[r²SCAN] Au6Sn2Bi [C2/c], 119Sn Mössbauer spectrum: isomeric shift of Sn referred to CaSnO₃ or SnO₂ = 2.18 mm/s, ΔEQ(Sn) = -0.49 mm/s, EFG tensor eigenvalue Vzz for Sn = 5.92 ×10²¹ V/m², electric field gradient asymmetry η at the tin nucleus = 0.18
[r²SCAN] tetragonal SrAl₂Sn₂ [I4/mmm, No. 139], Mössbauer signal from 119Sn nuclei: isomeric shift of Sn referred to CaSnO₃ or SnO₂ = 2.10 mm/s, ΔEQ(Sn) = -0.51 mm/s, EFG tensor eigenvalue Vzz for Sn = 6.13 ×10²¹ V/m², electric field gradient asymmetry η at the tin nucleus = 0.00